Calculated properties

Compound; Space group; Theory; Remark; Mixing enthalpy with respect to I4/mcm TlGaSe2 and I4/mcm TlAlSe2 [meV per atom]
Tl2AlGaSe4; I-42m, #121; GGA-PBEsol; doubtful: the cell and its end members may not have kept one structure; 1.381